Calculated properties

DFT (PBEsol) run on Zn2NF (zinc nitride fluoride) in R3m finished: density of states within about 0.2 eV of the Fermi level = 0.160 states/eV per atom, mean Fermi velocity = 2.616 10⁵ m/s
DFT (r2SCAN) run on rock-salt ZnTe in Fm-3m finished: density of states within about 0.2 eV of the Fermi level = 0.441 states/eV per atom, mean Fermi velocity = 5.970 10⁵ m/s
revPBE run on RhCo4Ag in P-6 finished: density of states within about 0.2 eV of the Fermi level = 0.820 states/eV per atom, spin polarisation near the Fermi level = -67.08 %, largest spin moment on one atom = 1.890 μB
rev-vdW-DF2 run on Cr2OTeI2 in Pmm2 finished: density of states within about 0.2 eV of the Fermi level = 0.565 states/eV per atom, spin polarisation near the Fermi level = 89.84 %, largest spin moment on one atom = 3.320 μB